Computed values

With DFT (PBEsol), we obtain for the (100) surface plane of ordered InAs0.8Sb0.2 (I-4m2) (4.4 Å slab) a theoretical E_g of 1.10 eV.